Simulation summary

Calculations on PtSn2S5Se [P3m1] with LDA (remark: doubtful: it includes the strain energy of another functional's geometry) yield a heat of formation of -0.49 eV atom⁻¹.

With r²SCAN+rVV10, we obtain for AlB7As8 [Imm2] (remark: doubtful: it includes the strain energy of another functional's geometry) a heat of formation of 0.42 eV atom⁻¹.

With SevenNet-0 (machine-learned potential), we obtain for Zr2LaNaO6 [Imm2] a heat of formation of -3.16 eV atom⁻¹.

With PBEsol, we obtain for Ni3MgO4 [R-3m] a heat of formation of -1.25 eV atom⁻¹.

With PW91, we obtain for sodium bismuth disulfide [P4/mmm] a heat of formation of -0.68 eV atom⁻¹.

Calculations on Bi4Se3 [R-3m] with PET-OMAD-S (machine-learned potential) yield a heat of formation of -0.27 eV atom⁻¹.

With MACE-MPA-0 (machine-learned potential), we obtain for ordered Hf0.5Zr0.5SiO4 [Pmmm] a heat of formation of -2.91 eV atom⁻¹.

Calculations on ruthenium monosilicide [Pnma] with PBE yield a heat of formation of -0.55 eV atom⁻¹. In experiments on RuSi (phase not stated), the formation enthalpy is -84.5 kJ/mol (298 K).

Calculations on AlIn2P2As [I-4m2] with MACE-MPA-0 (machine-learned potential) yield a heat of formation of -0.34 eV atom⁻¹.

With PET-OMat-S (machine-learned potential), we obtain for WTa2 [Fmmm] a heat of formation of -0.03 eV atom⁻¹.

With MACE-MPA-0+D3(BJ) (machine-learned potential), we obtain for Mg3CdZn2O6 [P3m1] a heat of formation of -2.11 eV atom⁻¹.

With PET-OMat-S (machine-learned potential), we obtain for Mn6AuAlC2 [P4/mmm] a heat of formation of -0.16 eV atom⁻¹.

With PBE+D3(BJ), we obtain for AsNbS4 [Cm] a heat of formation of -0.51 eV atom⁻¹.

Calculations on Ba2As2O5 [P21/c] with WC (remark: doubtful: it includes the strain energy of another functional's geometry) yield a heat of formation of -2.07 eV atom⁻¹.

Calculations on ordered CdSe0.75Te0.25 [P3m1] with PBE (remark: doubtful: it includes the strain energy of another functional's geometry) yield a heat of formation of -0.54 eV atom⁻¹.

With PET-MAD-S 1.6 (machine-learned potential), we obtain for ordered WTaGe1.5Si2.5 [Pm] a heat of formation of -0.18 eV atom⁻¹.

With PBE+D3(BJ), we obtain for SnVS3Se [P3m1] a heat of formation of -0.61 eV atom⁻¹.

Calculations on BiIn2Cu2 [P3m1] with PET-OMat-S (machine-learned potential) yield a heat of formation of 0.11 eV atom⁻¹.

Calculations on Sc2S2Se [P-3m1] with PBE+D3(BJ) yield a heat of formation of -1.54 eV atom⁻¹.

With r2SCAN, we obtain for HfSi3C2Ge2 [P3m1] (remark: doubtful: it includes the strain energy of another functional's geometry) a heat of formation of 0.12 eV atom⁻¹.

With PET-OMat-S (machine-learned potential), we obtain for MgCd5Se3Te3 [P3m1] a heat of formation of -0.62 eV atom⁻¹.

With r²SCAN+D3(BJ), we obtain for GeO2 [I4/m] (remark: doubtful: it includes the strain energy of another functional's geometry) a heat of formation of -1.78 eV atom⁻¹. In experiments on GeO2 (phase not stated), the formation enthalpy is -580 kJ/mol, or -2.004 eV/atom (298 K).

With PBE, we obtain for Ba2Ag2CSe [P-6m2] a heat of formation of -0.14 eV atom⁻¹.

Calculations on ordered InTe0.5Se0.5 [P4/mmm] with LDA yield a heat of formation of -0.15 eV atom⁻¹.